hybrid DFT (HSE06) predicts that YbCl2 in Pbca has a computed band gap of 3.53 eV.